Simulation summary

Na2SrPbI6 [R3] by r2SCAN -> theoretical Eg (direct) 3.828 eV
AgAuAl2Se4 [I-4] by HSE06 -> theoretical Eg (direct) 1.683 eV, harmonic mean of the directional hole effective masses 0.445 m₀
Ca2OBrI [C2/m] by r2SCAN -> theoretical Eg (direct) 4.519 eV
spinel magnesium orthogermanate, pressure: 9 GPa by PBEsol -> theoretical Eg (direct) 3.585 eV [lab value: Mg2GeO4 (spinel, Fd-3m): optical gap = 5.1 eV (film, spectroscopic ellipsometry)]
NaCaAt3 [P63/mmc], pressure: 3 GPa by r2SCAN+D3(BJ)-ATM -> theoretical Eg (direct) 2.055 eV
CsH2N [Cm], biaxially strained by -1% in the (100) plane by PBEsol -> theoretical Eg (direct) 2.005 eV
CuAgB2S2Se2 [C2], +1.6% biaxial strain in the (010) plane by HISS -> theoretical Eg (direct) 3.181 eV
Ba2TcH7 [Cm] by HISS+SOC -> theoretical Eg (direct) 3.361 eV, harmonic mean of the directional hole effective masses 4.587 m₀